Simulation summary

r2SCAN shifted to the HSE06 gap run on La(CO3)F (space group P-62m) finished: direct absorption onset at α = 1 μm⁻¹ = 7.05 eV, calculated absorption onset energy minus bandgap = 0.21 eV, direct absorption onset at α = 10 μm⁻¹ = 7.18 eV, α at 589 nm (direct transitions only) = 0.00 per μm, limiting efficiency of a 0.5-micrometre-thick solar cell based on the direct absorption spectrum = 0.0 %